DFT results

When the neutral H_i defect in Mg4Pt2Ag in R-3m, no. 166 (pure-element reservoirs, 28-atom supercell) is calculated with r²SCAN+SOC (remark: doubtful: it includes the strain energy of another functional's geometry), the defect formation enthalpy ΔHf is -0.1 eV.
When the neutral W_In defect (13-fold site) in Ti4WIn3 in P4/mmm, no. 123 (32-atom supercell) is calculated with v2-sregTM, the DOS within ~0.4 eV of EF is 0.760 states/eV per atom.
We ran r²SCAN+D3(BJ) on a sheet of NbWSnS6 in Cm, no. 8 (1-layer slab) and found that its vacuum work function is 5.9 eV.
We ran HSE06+D3 on a sheet of YHBrI in P-3m1 (1 layer) (remark: doubtful) and found that its electron affinity is 2.3 eV.
When the Np2Ni2In(100) surface in P4/mbm, no. 127 (7.0 Å thick film) is calculated with r²SCAN (remark: not the ground state), the DOS within ~0.2 eV of EF is 0.858 states/eV per atom, the DOS spin polarization near EF is 31.01 % and the largest on-site spin moment is 3.989 Bohr magnetons.
We ran r²SCAN on the Ag_Pt defect in Pt2In3 in P-3m1, no. 164 (16.7% Ag doping) and found that its a is 4.603 Å, its c-axis length is 5.567 Å, its average distance from the impurity site to the 11 nearest atoms is 2.949 Å and its ΔV_atom/V_atom is 1.573 %.
We ran r²SCAN on Ba2MgZnGe2 in C2/m and found that its DOS within ~0.4 eV of EF is 0.218 states/eV per atom and its E_mix (ref. BaZnGe and BaMgGe, both P63/mmc) is 14.72 meV/atom.
We ran GGA-PBEsol on the TaAlN2(11-20) surface in P3m1, no. 156 (9.3 Å thick film) and found that its vacuum work function is 3.5 eV.
We ran GGA-PBEsol on Ga substituting for Si (4-fold site) in PuIr2Si2 in P4/nmm (25% Ga) (remark: not the ground state) and found that its DOS within ~0.4 eV of EF is 1.701 states/eV per atom, its DOS spin polarization near EF is 69.43 %, its net spin magnetic moment per cell is 10.06 Bohr magnetons and its largest on-site spin moment is 4.777 Bohr magnetons.
We ran HSE12s on the (010) surface of CoAl2TeO8 in Cmmm (9.5 Å film) and found that its magnetic moment per atom is 0.1 μB/atom.
We ran GGA-PBEsol on the AlB2-type scandium diboride(10-11) surface (8.5 Å thick film) and found that its surface energy is 2.6 J m⁻².
We ran PET-OMat-S (machine-learned potential) on the neutral V_Si defect (9-fold site) in Ti3Ni4Si4 in C2/m, no. 12 (pure-element reservoirs, 33-atom supercell) and found that its defect formation enthalpy ΔHf is 3.1 eV.
We ran vdW-DF-cx on a (100) film of Sr2Pd2Bi3 (thickness: approx. 11 Å, indexing: ordered cell, substitution: Sb for outermost Bi) (remark: doubtful) and found that its vacuum work function is 3.3 eV.
When the Bi_Te defect (site 3 of 4) in HfSnTe4 in P3m1, no. 156 (site fraction 1/16) is calculated with LDA, the substitutional energy is 1.5 eV.
When the neutral V_Pt defect (next to 4 Ag and 8 Pt) in Pt3Ag5 in P4/mmm, no. 123 (32-site supercell, μ_Pt at the Pt-rich limit) is calculated with LDA (remark: doubtful: it includes the strain energy of another functional's geometry), the defect formation enthalpy ΔHf is 1.5 eV.
When LaMnRuP2 in I-4m2, no. 119 is calculated with HSE06, the theoretical bandgap is 0.0 eV.
When the (010) surface of Co3PdNi6 in P21/m (7.0 Å film) is calculated with HISS (remark: doubtful: it includes the strain energy of another functional's geometry), the surface energy is 1.1 J m⁻².
We ran r²SCAN on Sb substituting for Te (next to 3 Cd and 1 Zn) in Cd5ZnTe6 in I222 (1 in 12) (remark: doubtful: it includes the strain energy of another functional's geometry) and found that its substitutional energy is 1.5 eV.
When the Sc3RhNi2(110) surface in P4/mmm, no. 123 (8.9 Å thick film) is calculated with GGA-PBEsol, the vacuum work function is 3.8 eV.
When the S_Se defect (3-fold site) in a sheet of HfSe3 (hafnium triselenide) (site fraction 1/48) is calculated with HISS, the electron affinity is 4.5 eV.
When the neutral Al_i defect in Ag5Al in P4/mmm, no. 123 (24-site supercell, μ_Ag at the Ag-rich limit) is calculated with PET-MAD-S 1.6 (machine-learned potential), the defect formation enthalpy ΔHf is 2.6 eV.
When the KPdH(100) surface in Cmcm, no. 63 (13.6 Å thick film) is calculated with LDA (remark: doubtful: it includes the strain energy of another functional's geometry), the surface energy is 0.3 J m⁻².
We ran r²SCAN on the neutral V_P defect (next to 1 Al and 3 Ga) in Ga5AlN4P2 in P3, no. 143 (36-atom supercell) and found that its mean outward relaxation of the nearest neighbours around the defect is -0.159 Å and its largest atomic shift in the host crystal is 0.313 Å.
We ran GGA-PBEsol on the neutral V_Ge defect in LaPt6Ge3Si in P-6m2, no. 187 (pure-element reservoirs, 33-atom supercell) and found that its defect formation enthalpy ΔHf is 1.5 eV.
We ran GGA-PBEsol on the neutral O_i defect in Nb4Pt5Ge5 in P1, no. 1 (pure-element reservoirs, 28-atom supercell) (remark: doubtful: it relaxed to a cell whose proportions differ from the given one's by over 8%) and found that its defect formation enthalpy ΔHf is -1.4 eV.
When the Ni_Fe defect in WFePd6 in P4/mmm, no. 123 (site fraction 1/4) is calculated with r²SCAN, the DOS within ~0.4 eV of EF is 0.651 states/eV per atom, the DOS spin polarization near EF is -32.40 %, the net spin magnetic moment per cell is 14.85 Bohr magnetons and the largest on-site spin moment is 3.620 Bohr magnetons.
When the (100) surface of Pd4Au4Ag in I4/mmm (12.7 Å film) is calculated with HSE06, the theoretical bandgap is 0.0 eV.
We ran HSE06 on the HfNiSi(10-11) surface in R-3m, no. 166 (7.0 Å thick film) and found that its vacuum work function is 4.0 eV.
When a (110) film of RhZn (thickness t ≈ 10 Å) is calculated with r²SCAN, the DOS within ~0.2 eV of EF is 0.730 states/eV per atom.
When the (10-10) surface of La3ZnAl3Si2 in P-62m (6.2 Å film) is calculated with GGA-PBEsol, the surface energy is 1.1 J m⁻².
We ran r²SCAN on the Hf_Sn defect in Sr2SnO4 (strontium orthostannate) in P4_2/ncm, no. 138 (site fraction 1/4) and found that its substitutional energy is -5.7 eV.
When Ti2WSi2 in P4/mbm, no. 127 is calculated with PET-MAD-S 1.6 (machine-learned potential), the bulk modulus B is 172 GPa.